DFT results

BaCaRh2In4 [Amm2]; r2SCAN; CIELAB lightness L*: 75; color coordinate a*: 2; b* value: 3; C*ab: 3
Ti2IrPdCu2In2 [P-4m2]; r2SCAN; CIELAB lightness L*: 74; color coordinate a*: 4; b* value: 5; C*ab: 6
Mg3Ag4Zn4 [I4/mmm]; r2SCAN; CIELAB lightness L*: 86; color coordinate a*: 0.00; b* value: -2; C*ab: 2
Y3Zr3Rh9Si2 [P-62m]; r2SCAN; CIELAB lightness L*: 76; color coordinate a*: 2; b* value: 4; C*ab: 5
RhTi6N4 [Cmcm]; r2SCAN; CIELAB lightness L*: 78; color coordinate a*: 1; b* value: 6; C*ab: 6
KSn2 [P63/mmc]; r2SCAN; CIELAB lightness L*: 85; color coordinate a*: 1; b* value: 2; C*ab: 2
LaTiIr2Zn [I-4m2]; r2SCAN; CIELAB lightness L*: 78; color coordinate a*: 3; b* value: 0.00; C*ab: 3
V3Mn [Cmcm]; r2SCAN; CIELAB lightness L*: 79; color coordinate a*: 1; b* value: 3; C*ab: 3
Co3Sn2Se2 [R-3m]; r2SCAN; CIELAB lightness L*: 73; color coordinate a*: 0.00; b* value: 0.00; C*ab: 0.00
Ca2In [P63/mmc]; r2SCAN; CIELAB lightness L*: 82; color coordinate a*: -3; b* value: 9; C*ab: 10
Pd4InSn12 [Im-3]; r2SCAN; CIELAB lightness L*: 87; color coordinate a*: -1; b* value: 0.00; C*ab: 1
Ca4In2Ga [R-3m]; r2SCAN; CIELAB lightness L*: 82; color coordinate a*: 1; b* value: 4; C*ab: 4
Sc6PS4 [Cmcm]; r2SCAN; CIELAB lightness L*: 75; color coordinate a*: 2; b* value: 20; C*ab: 20
NbBi2 [C2/m]; r²SCAN+rVV10; CIELAB lightness L*: 79; color coordinate a*: 0.00; b* value: 0.00; C*ab: 0.00
Pd5TlSe [P4/mmm]; r2SCAN; CIELAB lightness L*: 81; color coordinate a*: 1; b* value: 3; C*ab: 3
Cu2AgAu2 [P4/mbm]; r2SCAN; CIELAB lightness L*: 83; color coordinate a*: 3; b* value: 3; C*ab: 4